Simulation summary

Within r2SCAN meta-GGA, K$_{2}$O$_{2}$ [Cmce, no. 64] is found to have a formation energy of -1.18 eV/atom. Experiment gives K2O2 (Cmce) a formation enthalpy of -494.1 kJ/mol (298.15 K). Bi15MoAs8S12 [P3m1] was studied in r2SCAN+rVV10, where its formation energy equals -0.20 eV/atom. Within r2SCAN+U, Cu3Ti2Ta2O12 [Pn-3] is found to have a formation energy of -2.47 eV/atom. Mg$_{4}$PbO$_{5}$ [I4/m, no. 87] was studied in HSE06 hybrid DFT, where its formation energy equals -2.15 eV/atom. Within r2SCAN meta-GGA, Nb2PtC [P63/mmc] is found to have a formation energy of -0.60 eV/atom. Within r2SCAN+U, Na2CuV2O8 [P21] is found to have a formation energy of -1.83 eV/atom. Within r2SCAN meta-GGA, NbTa$_{2}$C$_{2}$P [P6$_{3}$/mmc, no. 194] is found to have a formation energy of -0.73 eV/atom. Gd$_{15}$PbO$_{24}$ [R$\bar{3}$, no. 148] was studied in r2SCAN meta-GGA, where its formation energy equals -3.55 eV/atom.